First-principles data

crystal, symmetry, system, functional, remark, result
AlCoSrO6, "P-31c, trigonal", on the lattice of SrCoGaO6, r2SCAN, doubtful: two programs disagree under PBEsol, electronic density of states near the Fermi level (within about 0.4 eV) 0.494 states/eV per atom; spin polarization near EF -99.79 %; maximum atom-resolved spin moment 1.407 μB
Ni8Fe2Mn, "C2/m, monoclinic", "+3.6% uniaxial strain along [100], other dimensions held", r2SCAN, -, electronic density of states near the Fermi level (within about 0.4 eV) 0.766 states/eV per atom; spin polarization near EF -60.91 %; maximum atom-resolved spin moment 3.621 μB
ZrMo3S8, Imm2, -1% biaxial strain in the (010) plane, LDA, "doubtful: the average over energy may be far from the value at the Fermi level itself, and can even change the other way", electronic density of states near the Fermi level (within about 0.4 eV) 0.305 states/eV per atom
Mn2ScBa3O9, "P-3m1, trigonal", -, TM, -, electronic density of states near the Fermi level (within about 0.4 eV) 0.730 states/eV per atom; maximum atom-resolved spin moment 2.394 μB
GaCdPd10As2, "Pmmm, orthorhombic", +1% biaxial strain in the (100) plane, r2SCAN, -, electronic density of states near the Fermi level (within about 0.4 eV) 0.294 states/eV per atom; elastic strain energy 1.777 meV per atom; mean in-plane normal stress in the tension-positive convention 1.757 GPa
Li2Ca5, "C2/c, monoclinic", -, PBEsol, -, electronic density of states near the Fermi level (within about 0.4 eV) 1.080 states/eV per atom
Hf4ZrMn5, P4/mmm, spins alternating (110) planes, r2SCAN, -, electronic density of states near the Fermi level (within about 0.4 eV) 1.330 states/eV per atom; maximum atom-resolved spin moment 0.909 μB
PtCo5MoTa, "C2, monoclinic", -, PBEsol, -, electronic density of states near the Fermi level (within about 0.4 eV) 0.837 states/eV per atom; spin polarization near EF -9.29 %; maximum atom-resolved spin moment 0.521 μB; ΔE relative to the Amm2 configuration -2.483 meV per atom